Calculated properties

PbHg₄Zn₄Sn₃O₁₆ (P2) | r²SCAN (remark: with spin-orbit coupling) | formation energy ΔE_cp relative to the most competing phases 41 meV atom⁻¹